Crystal & Symmetry & Case & Method & Result \\
\hline
CaGe₃ & I4/mmm & - & DFT-r2SCAN & theoretical density 5.15 g cm⁻³; energy relative to competing phases 164 meV/atom; cohesion energy 3.69 eV atom⁻¹; D(EF) 0.37 per eV per atom \\
Zn4Se3S & I-42m & temperature: 900, bands: hse06, carriers: electrons, doping: 19 & strained cells' stresses (r²SCAN+rVV10) & longitudinal elastic constant supplied to AMSET 112 GPa \\
CuGaCl4 & P-42c & - & DFT-r2SCAN & total magnetic moment per atom 0.00 μ_B/atom \\
ScWO₄ & P2/c & - & r²SCAN+U & formation enthalpy -2.88 eV atom⁻¹ \\